Crystal	Space group	Method	Atomic volume [Å^3/atom]
Ag3PS2Te2	C2	HISS	26